DFT results

optB88-vdW//rev-vdW-DF2 predicts that the reaction CHCHCCHCH* + O* → CHCHCCHC* + OH* on Rh(100) (remark: the same calculation in rev-vdW-DF2 missed its lab check) has an activation barrier from the separately adsorbed reactants of 0.81 eV.